First-principles data

Within DFT-PBEsol, LaAu2 (Imma) is found to have a formation energy of -0.8 eV atom⁻¹.

ordered Hf₀.₇₅Ti₀.₂₅In₀.₅Al₀.₅ (No. 107) was studied in r2SCAN+rVV10+SOC, where its formation energy equals -0.4 eV atom⁻¹.